First-principles data

With r2SCAN, we obtain for intermetallic TiCo5 (space group Cmmm, no. 65) a magnetisation of 1.17 T and a spin polarisation at Fermi level of -49 %.

With r2SCAN, we obtain for Sc5Pt4Si6 (space group Immm) a nearest neighbours (Si–Si) of 2.34 Å, a nearest neighbours (Pt–Si) of 2.40 Å and a nearest neighbours (Sc–Si) of 2.70 Å.

Calculations on the sodium gallium fluoride NaGaF4 (space group Pbcn, no. 60) with r2SCAN yield an energy above hull of 0.0 meV/atom, a cohesive energy of 4.22 eV/atom and a density of 3.82 g/cm³.

With r2SCAN, we obtain for the magnesium rhodium boride MgRh3B (space group Amm2, no. 38) an interband ε2 (0.5 eV) of 91, an interband ε2 (0.75 eV) of 50, an interband ε2 (1 eV) of 34, an interband ε2 (1.25 eV) of 22, an interband ε2 (1.5 eV) of 17 and an interband ε2 (2 eV) of 16.

Calculations on ordered Ba0.5Ca0.5ZnIn (space group P-3m1, no. 164) with r2SCAN yield a field gradient Vzz (In) of 13.2 ×10²¹ V/m², a field gradient's asymmetry (In) of 0.00, a quadrupole coupling size (In) of 246 MHz and a highest NQR line (In) of 41.0 MHz.

Calculations on Mo3Pd2N (space group P4132) with r2SCAN yield a field gradient Vzz (Mo) of 6.02 ×10²¹ V/m², a field gradient's asymmetry (Mo) of 0.95, a quadrupole coupling size (Mo) of 3.20 MHz, a highest NQR line (Mo) of 0.854 MHz, a field gradient Vzz (N) of 0.34 ×10²¹ V/m² and a field gradient's asymmetry (N) of 0.00.

Calculations on La5P4Te (space group Immm, no. 71) with r²SCAN+rVV10 yield a mean Bader basin volume (La) of 22.8 Å³, a mean Bader basin volume (P) of 33.6 Å³ and a mean Bader basin volume (Te) of 39.4 Å³.

With r²SCAN+rVV10, we obtain for the lithium thallium iodide Li3Tl2I5 (space group C2/m, no. 12) a nearest neighbours (Li–I) of 2.71 Å and a nearest neighbours (Tl–I) of 3.51 Å.

With r2SCAN, we obtain for Y3GaAl2 (space group P-3m1) an interband ε2 (0.5 eV) of 3.9, an interband ε2 (0.75 eV) of 9.0, an interband ε2 (1 eV) of 15, an interband ε2 (1.25 eV) of 33, an interband ε2 (1.5 eV) of 43 and an interband ε2 (2 eV) of 30.

Calculations on the cesium cerium copper telluride CsCe2CuTe4 (space group Cmcm, no. 63) with r²SCAN+rVV10 yield a nearest neighbours (Cu–Te) of 2.64 Å, a nearest neighbours (Ce–Te) of 3.11 Å and a nearest neighbours (Cs–Te) of 3.68 Å.

With r2SCAN, we obtain for the zirconium palladium silicide ZrPdSi (space group Pnma, no. 62) an elastic constant (C11) of 274 GPa, an elastic constant (C12) of 125 GPa, an elastic constant (C13) of 101 GPa, an elastic constant (C22) of 265 GPa, an elastic constant (C23) of 122 GPa and an elastic constant (C33) of 315 GPa.

With r²SCAN+U+rVV10, we obtain for the cesium titanium bromide CsTiBr4 (space group C2/c, no. 15) an electrons per atom (filled shells, Cs 5p) of 6.0, a band centre from the valence band top (filled shells, Cs 5p) of -7.44 eV, an electrons per atom (filled shells, Ti 3d) of 2.5, a band centre from the valence band top (filled shells, Ti 3d) of -1.81 eV, an electrons per atom (filled shells, Br 4p) of 5.5 and a band centre from the valence band top (filled shells, Br 4p) of -2.17 eV.

With r²SCAN+rVV10 shifted to the HSE06 gap, we obtain for C14H12N2O5S (space group P21) a refractive index at 589 nm (at 35° from a) of 1.79, a refractive index at 589 nm (along b) of 1.84 and a refractive index at 589 nm (at 23° from c) of 1.98.

Calculations on the sodium beryllium sulfide Na2BeS2 (space group Ibam, no. 72) with r2SCAN yield a quadrupole coupling size (Be) of 0.0083 MHz, a highest NQR line (Be) of 0.0043 MHz, a field gradient Vzz (S) of -4.24 ×10²¹ V/m², a field gradient's asymmetry (S) of 0.13, a quadrupole coupling size (S) of 7.11 MHz and a highest NQR line (S) of 3.56 MHz.

With r²SCAN+rVV10, we obtain for the sodium tin nitride NaSnN (space group P63mc, no. 186) a bulk over shear modulus of 1.61, a longitudinal sound speed of 4.75 km/s, a transverse sound speed of 2.77 km/s, a mean sound speed of 3.07 km/s, a Debye temperature of 354 K and a minimum lattice thermal conductivity of 0.86 W/(m K).

Calculations on C28H28O2P2 (space group P-1, no. 2) with r²SCAN with spin–orbit coupling yield a valence spin splitting of 0.00 meV, a valence spin splitting coefficient α of 0.00 eV Å, a conduction spin splitting of 0.00 meV and a conduction spin splitting coefficient α of 0.00 eV Å.